A Ga atom (bonded to 4 O at 1.82 to 1.89 Å) (the higher in coupling of 2 such) in amorphous Ga2O3 (a-Ga2O3) (non-defective cell, melt-quench realization 3) was studied in HSE06 on r²SCAN geometries (remark: such values missed their lab check; a learned potential made the glass), where its C_Q(⁷¹Ga) equals 25.0 MHz.
A Ga atom (bonded to 4 O; 3.58 Å from the defect) at an O vacancy holding one H (charge -1; as H on metal; the missing O was bonded to 2 Ga and 2 Zn; nearest metals Ga at 1.1 Å, Ga at 1.7 Å, Zn at 2.5 Å, Ga at 3.2 Å and Zn at 3.4 Å) in amorphous Ga-Zn oxide (Ga:Zn = 2:1) was studied in DFT (r2SCAN) (remark: such values missed their lab check; a learned potential made the glass; metals trap two of the electrons, and in HSE06 such forms are almost never as stable as charge +1; includes a lasting rearrangement of the glass), where its C_Q(⁷¹Ga) equals 22.6 MHz and its quadrupolar asymmetry parameter η_Q equals 0.14.
A Ga atom (bonded to 4 O; 3.95 Å from the defect) at an O vacancy holding two H (charge +2; as one H on metal and a hydroxyl; the missing O was bonded to 1 Ga and 2 Zn; nearest metals Ga at 1.8 Å, Zn at 2.5 Å, Zn at 2.8 Å, In at 3.1 Å and Ga at 3.7 Å) in low-density non-crystalline InGaZnO4 (mass density 4.75 g/cm³) was studied in DFT (r2SCAN) (remark: such values missed their lab check; a learned potential made the glass), where its C_Q(⁷¹Ga) equals -16.2 MHz and its quadrupolar asymmetry parameter η_Q equals 0.82.
A Ga atom (bonded to 4 O at 1.84 to 1.90 Å) in a-InGaZnO (In:Ga:Zn = 1:2:1) (non-defective cell, melt-quench realization 3) was studied in r²SCAN with semicore states (remark: such values missed their lab check; a learned potential made the glass), where its C_Q(⁷¹Ga) equals 20.5 MHz.
A Ga atom (bonded to 4 O; 3.07 Å from the defect) at interstitial H (charge -1; as a hydroxyl; nearest metals Ga at 2.4 Å, Zn at 2.5 Å, In at 2.6 Å, Zn at 2.7 Å and Ga at 3.1 Å) in a-InGaZnO (In:Ga:Zn = 2:1:1) was studied in DFT (r2SCAN) (remark: such values missed their lab check; a learned potential made the glass; metals trap two of the electrons, and in HSE06 such forms are almost never as stable as charge +1; includes a lasting rearrangement of the glass), where its C_Q(⁷¹Ga) equals 17.2 MHz and its quadrupolar asymmetry parameter η_Q equals 0.20.
A Ga atom (bonded to 4 O at 1.81 to 1.89 Å) (the higher in coupling of 2 such) in amorphous ternary oxide containing indium and gallium in a mole ratio of 1 to 1 (non-defective cell, melt-quench realization 2) was studied in r²SCAN with semicore states (remark: such values missed their lab check; a learned potential made the glass), where its C_Q(⁷¹Ga) equals 23.2 MHz.
A Ga atom (bonded to 4 O at 1.80 to 1.94 Å) in amorphous In-Ga-Zn oxide (In:Ga:Zn = 3:1:1) (defect-free, quenched sample 2) was studied in r²SCAN with semicore states (remark: such values missed their lab check; a learned potential made the glass), where its C_Q(⁷¹Ga) equals 26.9 MHz.
A Ga atom (with a share of the trapped electrons; neighbours O at 1.94, 2.01 and 2.02 Å; nearest metal Zn at 2.72 Å; 1.62 Å from the defect) at an O vacancy (charge 0; the missing O was bonded to 1 Ga and 3 Zn; nearest metals Ga at 1.6 Å, Zn at 1.8 Å, Zn at 2.5 Å, Zn at 2.7 Å and Ga at 3.6 Å) in amorphous Ga-Zn oxide (Ga:Zn = 1:1) was studied in HSE06 on r²SCAN geometries (remark: such values missed their lab check; a learned potential made the glass), where its C_Q(⁷¹Ga) equals -22.8 MHz and its quadrupolar asymmetry parameter η_Q equals 0.36.
A Ga atom (bonded to 6 O; 3.72 Å from the defect) at an O vacancy (charge 0; the missing O was bonded to 2 In and 1 Ga; nearest metals Ga at 1.6 Å, In at 1.9 Å, In at 2.4 Å, Ga at 3.0 Å and Ga at 3.4 Å) in amorphous ternary oxide containing indium and gallium in a mole ratio of 1 to 2 was studied in DFT (r2SCAN) (remark: such values missed their lab check; a learned potential made the glass), where its C_Q(⁷¹Ga) equals -22.5 MHz and its quadrupolar asymmetry parameter η_Q equals 0.47.
A Ga atom (bonded to 4 O at 1.81 to 1.99 Å) in amorphous Ga-Zn oxide (Ga:Zn = 1:2) (defect-free, quenched sample 2) was studied in r²SCAN with semicore states (remark: such values missed their lab check; a learned potential made the glass), where its C_Q(⁷¹Ga) equals 29.9 MHz.
Within LAK on r²SCAN geometries, a Ga atom (bonded to 6 O; 3.52 Å from the defect) at interstitial H (charge -1; as H on metal; nearest metals Ga at 1.6 Å, In at 2.5 Å, Ga at 3.0 Å, Ga at 3.2 Å and Ga at 3.5 Å) in amorphous ternary oxide containing indium and gallium in a mole ratio of 1 to 5 (remark: such values missed their lab check; a learned potential made the glass; usually not the lowest form at this charge) is found to have a C_Q(⁷¹Ga) of -12.8 MHz.
Within LAK on r²SCAN geometries, a Ga atom (bonded to 4 O at 1.80 to 1.88 Å) in amorphous In-Ga-Zn oxide (In:Ga:Zn = 2:2:1) (defect-free, quenched sample 7) (remark: such values missed their lab check; a learned potential made the glass) is found to have a C_Q(⁷¹Ga) of -17.9 MHz.